formula	case	theory	remark	Bader charge on core-ionised Ru, counting the hole's positive charge [e]	number of electrons gained by the adsorbate on core-hole formation from Bader analysis, which overestimates the charge transfer
bare hexagonal La₂O₃(0001) surface	Ru atom (bonded to 4 O, and to O of the surface) of intact adsorbed RuO4, coverage 0.83 per nm²	r²SCAN on r²SCAN+rVV10 geometries	a little less sure, as it converged slowly	1.68	0.78